Calculated properties

- the aqueous cleavage of the Si-N bond of Si(NH2)3-NH2 (a cluster model of silicon nitride) by acid hydrolysis with H3O⁺, 1 further explicit water, etchant at 1 mol/L, associative path: ωB97M-V/SMD//B3LYP-D4 (remark: this method missed its lab check; with so few waters the barrier may be far off; ωB97M-V's Si-N barriers are far below those from measured etch rates) Gibbs energy barrier at 25 °C (largest rise from the reactants or any minimum reached first) 32.7 kJ/mol, log10 of the Eyring rate per bond in s⁻¹ (25 °C, 1 mol/L of etchant) 7.1
- β-Ga2O3 [C2/m], Al on Ga's site next to a vacancy of O, on the Ga site with 6 O neighbours at a mean 2.00 Å and the O site with 4 Ga neighbours at a mean 2.01 Å, net spin 0 μB at charge +2 and 1 μB at charge +1, in a metastable form at charge +1: HSE (remark: one charge is never the lowest (negative U); it has rearranged away from the named sites; the pair isn't bound at some charges; such energies were too low in their lab check) vertical photoionization energy (electron release from charge +1) 1.34 eV